{"compound": "4H-ZnS", "space_group": "P6_3mc", "system": "Cu_i defect", "method": "the study of a defect in DD-RSH-CAM (with r2SCAN's lattice and size correction)", "E_C − E_D (DD-RSH-CAM) [eV]": 0.05, "min(E_T − E_V, E_C − E_T) for the deepest defect level in DD-RSH-CAM [eV]": 0.05}
{"compound": "S8O", "space_group": "Pca2_1", "system": "S_i defect", "method": "the study of a defect in DD-RSH-CAM (with r2SCAN+rVV10's lattice and size correction)", "E_C − E_D (DD-RSH-CAM) [eV]": 3.85, "DD-RSH-CAM acceptor transition level of the defect relative to the valence band maximum [eV]": 3.89, "min(E_T − E_V, E_C − E_T) for the deepest defect level in DD-RSH-CAM [eV]": 0.59}